We ran DFT-r2SCAN on a (01-12)-oriented surface of zinc indium titanium fluoride (Zn8InTi7F48) (space group R-3, No. 148) and found that its E_surf is 0.34 J/m².
We ran DFT-r2SCAN on the (103) surface of La2O2Te (space group I4/mmm) and found that its E_surf is 0.68 J/m².